First-principles data

formula, symmetry, functional, result
Al1 In1 Zr2, #123, PBEsol, Debye temperature from elastic constants 351.6 K
Ga1 Mn1 Rh2, #225, SevenNet-0 (machine-learned potential), atomic volume 14.0 Å³ per atom